| formula | space group | case | method | remark | result |
|---|---|---|---|---|---|
| YCoP$_{2}$ | I-4m2, No. 119 | - | PET-OMat-S (machine-learned potential) | - | lowest ω$_{opt}$(Γ) (< 0 if imaginary) 165.3 cm⁻¹ |
| LiTaSe3 | R3c | - | r2SCAN+D3(BJ)-ATM | doubtful: the cells may differ in a second way, such as a distortion that only some of them made, so their differences needn't come from the stated change | lowest ω$_{opt}$(Γ) (< 0 if imaginary) 60.26 cm⁻¹; relative permittivity ε$_{r}$ (electronic contribution, averaged over directions) 15.07 |
| HfTi$_{3}$Mo$_{2}$Pt$_{2}$ | I4mm, No. 107 | -1.2% biaxial strain in the (110) plane | PET-OMat-S (machine-learned potential) | - | lowest ω$_{opt}$(Γ) (< 0 if imaginary) 62.41 cm⁻¹ |
| Zr3B4 | Immm | on the lattice of Nb3B4 | r2SCAN meta-GGA | - | lowest ω$_{opt}$(Γ) (< 0 if imaginary) 208.5 cm⁻¹ |